First-principles data

Within Stillinger-Weber (force field), Hg₂STe (space group R3m) is found to have a volume of 29.0 Å³/atom.

Within rev-vdW-DF2, ZnHgTe₂ (space group C2/m) is found to have a volume of 31.2 Å³/atom.